Simulation summary

r²SCAN run on titanium disilicide (TiSi2) (space group Cmcm, no. 63), Hf impurity, rich limits set by the pure elements or spontaneous vacancies, ignoring other compounds (remark: this method missed its lab check) finished: equilibrium E_a for Ti-vacancy-assisted diffusion from the ground-state site, Ti-rich = 8.30 eV, equilibrium E_a for Ti-vacancy-assisted diffusion from the ground-state site, Si-rich = 6.88 eV